hydroxyl-covered monoclinic ZrO2(001) with a bridging OH density of 7.5 × 10¹⁴ cm⁻², surface O atom (bonded to 2 Zr, and to Mo of the adsorbate; 0.9 Å below the adsorbate-free surface's top heavy atom) beside the adsorbed product of the step O-H* + MoO2Cl2 → O-MoO2Cl* + HCl, surface coverage 0.93 nm⁻²
functional: r²SCAN+rVV10
remark: the product may have lower forms
minimum O–Zr bond length: 2.05 Å
max. O-Zr bond distance: 2.16 Å
interatomic distance of the O-Mo bond (substrate to adsorbate): 2.13 Å